First-principles data

| Crystal | System | Functional | Remark | Core-level C 1s binding-energy shift (relative to C bonded to H and 2 C in gaseous Hhfac) [eV] | Initial-state part of the C 1s shift (relative to C bonded to H and 2 C in gaseous Hhfac) [eV] | Final-state (screening) part of the C 1s shift (relative to C bonded to H and 2 C in gaseous Hhfac) [eV] |
|---|---|---|---|---|---|---|
| α-cristobalite SiO2(101) surface with 2.4 OSi(CH3)3 and 2.4 OH groups per nm² | C atom (in C5H2F6O2; bonded to H and 2 C) of reacted hexafluoroacetylacetone (enol) (turned into C6H5F6O2 (with CH3 from the slab, on Si)), surface concentration Γ = 0.61 nm⁻² | r2SCAN ΔSCF on r2SCAN+rVV10 geometries | not checked against measurements; one of several forms of this termination; other products may be lower | -2.23 | -1.35 | -0.88 |